When Cs2RbK(O2)2 [C2] is calculated with r²SCAN, the crystallographic density Dx is 4.01 g/cm^3, the E_compound − E_competing phases is 24 meV/atom and the cohesive energy of the solid is 2.92 eV atom⁻¹.